DFT results

BaYZn2Ge2, (11-20) film, about 8 Å thick (on the ordered crystal's own axes), with Hg for the outermost Zn by LDA → theoretical band gap 0.00 eV
Cd5ZnS5Se (Cm), neutral Se-on-S antisite (site 4 of 5), 36-atom cell by r2SCAN → average outward displacement of the defect's nearest neighbors 0.086 angstrom, max. displacement of host atoms 0.092 angstrom
SrInN, thin film exposing the (100) face, around 10 Å in thickness, indices relative to the ordered structure's axes, outermost In exchanged for Ag by MS0 → vacuum work function 2.97 eV
La2InGa (Fm-3m), (110) facet, 13.5 Å thick film by r2SCAN → specific surface energy 0.88 J/m²